Computed values

rev-vdW-DF2 predicts that Ta(N(CH3)2)2(NH3) adsorbed on N-terminated ε-TaN(10-11) has a d_min(Ta–N), adsorbate Ta to surface N of 2.19 Å, a shortest adsorbate-surface Ta-Ta bond length of 2.71 Å, a d_min(N–Ta), adsorbate N to surface Ta of 2.21 Å, a Ta–C bond length in the adsorbate of 2.63 Å, a Ta–H bond length in the adsorbate of 2.15 Å and a C–H bond length in the adsorbate of 1.14 Å.